Computed values

Calculations on tetragonal AgCu7 [P4/mmm] with SevenNet-l3i5 (machine-learned potential) (remark: without LO-TO splitting) yield a highest zone-center phonon of 262 cm⁻¹.
Calculations on cubic Na3TeF [Pm-3m] (at 6 GPa) with DFT-LDA (remark: without LO-TO splitting) yield a highest zone-center phonon of 359 cm⁻¹.
Calculations on trigonal InGa3N4 [P3m1] with r2SCAN meta-GGA (remark: without LO-TO splitting) yield a highest zone-center phonon of 726 cm⁻¹.
Calculations on tetragonal SrHg3Ga [I4mm] (under uniaxial strain of -0.75% in the [100] direction) with GGA-PBEsol (remark: without LO-TO splitting) yield a highest zone-center phonon of 182 cm⁻¹.